Simulation summary

Task: estimate the LDA result for orthorhombic Ti3Mn3InP [Amm2, No. 38].
Answer: net magnetic moment μ 0.06 μB per atom

Task: estimate the r2SCAN result for cubic SrLaFeTiO6 [F-43m, No. 216] (in the BaLaFeTiO6 lattice).
Answer: net magnetic moment μ 0.50 μB per atom

Q: What does PBE give for tetragonal Nd2NiO4 [I4/mmm, No. 139] (remark: not the ground state)?
A: The net magnetic moment μ is 0.99 μB per atom.

Q: What does r2SCAN give for CuNiVO4 [Cmcm]?
A: The net magnetic moment μ is 0.00 μB per atom.